Calculated properties

| Crystal | Symmetry | Method | V/N [A^3/atom] |
|---|---|---|---|
| tetragonal CoNiZn2 | P4/mmm, #123 | vdW-DF-cx | 11.5 |